DFT results

Crystal  Case  Functional  Remark  Result
an adlayer of RuCp on Ru(10-15)  1.69 nm² cell  RPBE//rev-vdW-DF2  not checked against measurements  mean formation energy per adsorbate (4.1 per nm², against Ru(s), CH4(g) and H2(g)) 6.56 eV
an adlayer of CH3CH(CH3)O on Si/Ti-terminated C54-TiSi2(131) (axes a < b < c)  1.11 nm² cell  r²SCAN+rVV10//rev-vdW-DF2  not checked against measurements; a forced packing, past saturation  mean formation energy per adsorbate (6.3 per nm², against CH4(g), H2O(g) and H2(g)) 1.53 eV
(CH3)3CN adlayer on the Si-terminated MoSi2(112) surface (tetragonal phase)  1.65 nm² cell  RPBE//rev-vdW-DF2  not checked against measurements; the surface itself rearranges; at best metastable in rev-vdW-DF2; a forced packing, past saturation  mean formation energy per adsorbate (4.8 per nm², against CH4(g), NH3(g) and H2(g)) 5.28 eV
an adlayer of atomic F on Rh(211)  1.07 nm² cell  optB88-vdW//rev-vdW-DF2  the surface itself rearranges  mean formation energy per adsorbate (15.0 per nm², against F2(g)) -2.43 eV